First-principles data

compound	space group	case	functional	remark	result
Co(CH2CHCH2)(CO)3* → Co(CH2CHCH)(CO)3* + H* on Co/Si-terminated CoSi(100) with 5.1 preadsorbed CH3 per nm²	-	supercell area of 1.56 nm²	optB88-vdW//rev-vdW-DF2	the same calculation in rev-vdW-DF2 missed its lab check on clean surfaces' barriers	activation barrier from the adsorbed reactant 0.60 eV; energy of the transition state relative to the gas-phase reactant -0.79 eV; energy of the transition state less that on the clean surface, both relative to the gas 0.61 eV
iridium oxide (IrO2)	P4_2/mnm, tetragonal	rutile-type structure, shear on (010) along [001], other stresses relaxed	r2SCAN meta-GGA	run without spin, though a magnetic state lies lower at the highest stress	strain normal to the plane (at 21% shear strain) 1.7 %; strain normal to the plane (at 24.5% shear strain) 2.4 %; strain normal to the plane (at 28% shear strain) 2.4 %; strain normal to the plane (at 31.5% shear strain) 2.7 %; strain normal to the plane (at 35% shear strain) 2.8 %; strain normal to the plane (at 38.5% shear strain) 3.1 %
dissociation of adsorbed CH3CHC into CH2CHC* and H* on Al-terminated Ni2Al3(10-11)	-	-	harmonic transition-state theory on r²SCAN+rVV10//rev-vdW-DF2	the same calculation in rev-vdW-DF2 missed its lab check on barriers	log10 of the forward rate constant in s⁻¹ (200 °C) 2.3; log10 of the forward rate constant in s⁻¹ (300 °C) 4.2; log10 of the forward rate constant in s⁻¹ (400 °C) 5.5; log10 of the backward rate constant in s⁻¹ (300 °C, per site at unit coverages) 3.2
orthorhombic (Pca2_1) Hf0.5Zr0.5O2(001) ferroelectric capacitor with O-terminated RuO2(100) electrodes at zero bias	-	8 cation planes thick, ordered alloy, rutile RuO2 strained to fit the film, abrupt single-domain model, polarization counted from cubic fluorite, with 1/2 N added for each outermost cation at its top interface, polarized away from the top interface	r²SCAN+rVV10	not checked against measurements	out-of-plane zero-field polarization of the structure in the film's middle (counted from cubic fluorite) 38.8 μC/cm²; out-of-plane strain in the film's middle (relative to the bulk at the same in-plane lattice) 0.4 %; mean out-of-plane polar cation-anion offset in the bulk 0.29 Å
surface reaction CoH(PF3)4(a) → CoH(PF3)3(a) + PF3(a) on Si-terminated CoSi2(111) with Co preadsorbed at 6.1 atoms nm⁻²	-	supercell area of 1.49 nm²	RPBE//rev-vdW-DF2	the program warned about an electronic state; no saddle, as the path falls straight to the products; further bonds break past the saddle	energy of the proposed path's top relative to the gas-phase reactant 1.19 eV
bixbyite indium oxide	Ia-3, cubic	N–Zn complex (N_{O}–Zn_{In}), charge +3, spin 1/2, on the In site with 6 O at a mean 2.19 Å, about C1 symmetry, nucleus: N with 2 O at 1.33 Å and 1 Zn at 1.93 Å, part of the defect and with the most spin	r²SCAN on HSE06 geometries	-	quadrupole coupling eQVzz/h of ¹⁴N 4.81 MHz; net spin on the atom (in its Voronoi cell) 0.572 electrons
the reaction HI* → H* + I* on Ru(0001) precovered with 2.9 tmm per nm²	-	1.02 nm² cell, tmm: trimethylenemethane	harmonic transition-state theory on r²SCAN+rVV10//rev-vdW-DF2	the same calculation in rev-vdW-DF2 missed its lab check on clean surfaces' barriers; any barrier to entering the layer is left out	log10 of the reaction probability per collision from the gas (300 °C, if the layer doesn't block it) -1.3
amorphous indium gallium zinc oxide with an atomic ratio of In:Ga:Zn = 1:1:4	-	Zn atom (bonded to 4 O; 3.58 Å from the defect) at interstitial H (charge -1; as a hydroxyl; nearest metals Zn at 2.5 Å, Zn at 2.7 Å, Zn at 2.8 Å, Zn at 2.8 Å and Ga at 3.0 Å)	HSE06 on r²SCAN geometries	such values missed their lab check; a learned potential made the glass; metals trap two of the electrons, and in HSE06 such forms are almost never as stable as charge +1	quadrupole coupling C_Q of ⁶⁷Zn 23.7 MHz
(0001) slab in vacuum with 6 cation layers cleaved from bulk wurtzite AlN (space group P6_3mc)	-	(2×2) cell, Cl⁻(ads) on the + face, H⁺(ads) on the − face, 3 of each per 33 Å²	LDA on r²SCAN+rVV10 geometries	not checked against measurements; the bare film is only metastable	energy change from the bare film (per pair of charges put on the faces, taking up HCl, negative if favorable) -5.176 eV
Ta(110) with a terrace F coverage of 0.8 nm⁻²	-	etch step *TaF4 + *F → TaF5(g) (the Ta is an adatom, and takes F from the terrace), 1.23 nm² supercell	RPBE//r²SCAN+rVV10	not checked against measurements	reaction energy (to the adsorbed product in its lowest form found) 1.49 eV
Re substituting for Mo next to O substituting for Te in free-standing single-layer 2H-MoTe2	-	-	dielectric-dependent range-separated hybrid r²SCAN	such values missed their lab check	transition level above valence band (+1/0) 0.89 eV; transition level below conduction band (+1/0) 1.02 eV; transition level relative to the vacuum level (+1/0) -4.51 eV; transition level above valence band (0/-1) 1.64 eV; transition level below conduction band (0/-1) 0.26 eV; transition level relative to the vacuum level (0/-1) -3.75 eV
Ge (Fd-3m) with Mg on 0.781% of the Ge sites (3.4×10²⁰ cm⁻³)	-	periodic array of neutral dopants, at the undoped r2SCAN lattice, no spin-orbit coupling, conduction band edge taken at L	r2SCAN meta-GGA	the same calculation in HSE06 missed its lab check; the band is ill-defined at some k-points; the mass is rough, as the band is strongly mixed	optical effective mass of the holes 0.342 m_e; unscreened plasma energy 1.66 eV
monoclinic zirconia	-	Ge–O complex (Ge_{Zr}–O_{i}), charge +1, spin 1/2, about C1 symmetry, nucleus: O with 1 O at 1.32 Å and 2 Zr at 2.21 to 2.84 Å, part of the defect and with the most spin	HSE06 hybrid DFT	the sign means little, as η is near 1	quadrupole coupling eQVzz/h of ¹⁷O -14.4 MHz; field-gradient asymmetry η 0.97
alpha-Al2O3	R-3c	F on O's site next to F on O's site, charge -1, spin 1/2, about C1 symmetry, nucleus: F with 3 Al at 1.83 to 2.11 Å and 1 F at 2.06 Å, part of the defect, 3.01 Å from the atom with the most spin	DD-PBE0 on HSE06 geometries	this charge is never the stable one	isotropic ¹⁹F hyperfine coupling a -1.57 MHz; axial ¹⁹F hyperfine coupling b (A∥ = a + 2b) 0.95 MHz; net spin on the atom (in its Voronoi cell) 0.000 electrons
Pt substituting for one Ni atom 1.7 Å beneath the (100) surface of ferromagnetic Ni	-	-	r²SCAN+rVV10 on rescaled rev-vdW-DF2 geometries	the same calculation in rev-vdW-DF2 missed its lab check on pure metals	substitution energy (Pt taken from solid Pt, Ni returned to ferromagnetic solid Ni) -0.17 eV; segregation energy (from the like site 5.2 Å deep, negative if this site is favored) 0.04 eV
SiCl3CH3 surface species on tetragonal MoSi2(110) with Mo and Si in the outermost layer	-	-	r²SCAN+rVV10//rev-vdW-DF2	the same calculation in rev-vdW-DF2 missed its lab check on binding energies	harmonic free energy of adsorption at 10 Pa (200 °C) -0.29 eV; harmonic free energy of adsorption at 10 Pa (300 °C) -0.03 eV; harmonic free energy of adsorption at 10 Pa (400 °C) 0.22 eV